Simulation summary

trigonal Pd9Sn2Pb (P-3m1)
functional: hybrid DFT (HSE06)
calculated VBM–CBM gap: 0.00 eV